Computed values

Within CCSD(T)//PBE0-D3(BJ), the gas-phase reaction InCl2(OEt) → InCl(OEt) + Cl (remark: not checked against measurements) is found to have a bond dissociation enthalpy at 298 K of 359.9 kJ/mol.

ZrO2:Al (Pca2₁, 6.25% cation-site substitution, 1.56% of O sites vacant for charge balance) ((001)-oriented film, ε = -3% (biaxial), one Zr30Al2O63 special quasirandom structure, monodomain, x1 along the long cell axis, x3 along P referenced to fluorite) was studied in PBEsol (remark: not checked against measurements; functionals disagree widely), where its piezoelectric constant d33,f of a clamped film (along its normal) equals -0.36 pm/V.